DFT results

Sc3Se2S (Immm) was studied in LDA, where its volume equals 18.5 Å^3/atom.
Within HSE, AgAl7 (P4/mmm) is found to have a volume of 16.5 Å^3/atom.
Within SevenNet-0 (machine-learned potential), ScInO (R-3m) (remark: doubtful: it relaxed to a cell whose proportions differ from the given one's by over 8%) is found to have a volume of 19.0 Å^3/atom.
Mg2AsPS6 (R3) was studied in rVV10, where its volume equals 21.6 Å^3/atom.